First-principles data

Within DFT-HSE06, AlInCu2Se4 (I-4, tetragonal) is found to have a formation energy of -0.7 eV/atom.
WZr2Si6 (C222, orthorhombic) was studied in rVV10 (remark: doubtful: it includes the strain energy of another functional's geometry), where its formation energy equals -0.3 eV/atom.
Fe5Si (Cmmm, orthorhombic) was studied in DFT-HSE06, where its formation energy equals -0.1 eV/atom.
Na2AgInSe2 (P-6m2) was studied in MS2 (remark: doubtful: it includes the strain energy of another functional's geometry), where its formation energy equals -0.4 eV/atom.
PtSnMoS6 (Cm, monoclinic) was studied in DFT-HSE06 (remark: doubtful: it includes the strain energy of another functional's geometry), where its formation energy equals -0.4 eV/atom.
ordered BaGe1.5Si0.5 (P-6m2, hexagonal) was studied in PET-OMAD-S (machine-learned potential), where its formation energy equals -0.5 eV/atom.
ordered Mg0.6Cd0.4O (I4/mmm, tetragonal) was studied in DFT-r2SCAN, where its formation energy equals -2.2 eV/atom.
CsYIn2BrCl5 (P1) was studied in DFT-r2SCAN, where its formation energy equals -1.9 eV/atom.
Zn2Be3Se5 (R3m, rhombohedral) was studied in DFT-r2SCAN, where its formation energy equals -0.9 eV/atom.
NiIrSi2 (Pmc21, orthorhombic) was studied in r2SCAN-L, where its formation energy equals -0.5 eV/atom.
Within vdW-DF-cx, Ti4Hf2CN5 (P3m1, trigonal) (remark: doubtful: it includes the strain energy of another functional's geometry) is found to have a formation energy of -1.8 eV/atom.
Al3Li4 (Immm, orthorhombic) was studied in PET-OMat-S (machine-learned potential), where its formation energy equals -0.1 eV/atom.
AgCuLa2Zn2P4 (Cm, monoclinic) was studied in WC (remark: doubtful: it includes the strain energy of another functional's geometry), where its formation energy equals -0.8 eV/atom.
TiRh2Zn (Fm-3m) was studied in revTPSS, where its formation energy equals -0.8 eV/atom.
CuIrRuNb (Pmmm, orthorhombic) was studied in DFT (LDA) (remark: doubtful: it includes the strain energy of another functional's geometry), where its formation energy equals -0.2 eV/atom.
Se4O9 (R-3, rhombohedral) was studied in DFT-r2SCAN (remark: doubtful: it includes the strain energy of another functional's geometry), where its formation energy equals -0.6 eV/atom.
Ti2TaC3 (P4/nmm, tetragonal) was studied in DFT-HSE06 (remark: doubtful: it includes the strain energy of another functional's geometry), where its formation energy equals -1.0 eV/atom.
Zn2Sn2AsBi3 (C2, monoclinic) was studied in DFT-PBEsol, where its formation energy equals 0.1 eV/atom.
Within DFT-r2SCAN, ZnMg4Se2Te3 (R3m, rhombohedral) is found to have a formation energy of -1.1 eV/atom.
Within DFT-PBEsol, TiAg2Cs2Te4 (C222, orthorhombic) is found to have a formation energy of -0.7 eV/atom.
Cu4ZnNb (F-43m, cubic) was studied in optB86b-vdW, where its formation energy equals 0.1 eV/atom.
Within DFT-PBEsol, AlGaLi2O4 (I-4, tetragonal) is found to have a formation energy of -2.4 eV/atom.
Within r2SCAN+rVV10, Y2Ag3AuIn2 (P-4m2) (remark: doubtful: it includes the strain energy of another functional's geometry) is found to have a formation energy of -0.5 eV/atom.
ordered RbSe0.75S0.25 (P3m1, trigonal) was studied in rev-vdW-DF2, where its formation energy equals -1.0 eV/atom.
BiNa2IO6 (Fm-3m, cubic) was studied in DFT-PBEsol (remark: doubtful: two programs disagree under PBEsol), where its formation energy equals -1.1 eV/atom.
CuNbHf (P4/nmm, tetragonal) was studied in DFT-PBEsol, where its formation energy equals -0.1 eV/atom.
Within DFT-r2SCAN, Mg2La2Li2Si3Ge (C2) is found to have a formation energy of -0.6 eV/atom.
Ga2ZrHf5N2 (Amm2, orthorhombic) was studied in vdW-DF3-opt1, where its formation energy equals -1.2 eV/atom.
Within DFT-PBEsol, Zn2Au2Ba (I4/mmm, tetragonal) is found to have a formation energy of -0.5 eV/atom.
Within DFT-r2SCAN, Na3Sr3Zn3BiAs2 (Imm2) is found to have a formation energy of -0.5 eV/atom.
ThRbCsGeS4 (P2/m, monoclinic) was studied in MACE-MPA-0 (machine-learned potential), where its formation energy equals -1.3 eV/atom.
ordered Mg0.25Cd0.75O (P-43m, cubic) was studied in SCAN (remark: doubtful: it includes the strain energy of another functional's geometry), where its formation energy equals -1.6 eV/atom.